Calculated properties

AuSnAs (space group P3m1) by DFT (PBEsol) => bulk modulus 82 GPa
trigonal ordered MgS$_{0.25}$Se$_{0.25}$Te$_{0.5}$ (space group #156) by PET-OMAD-S (machine-learned potential) => bulk modulus 41 GPa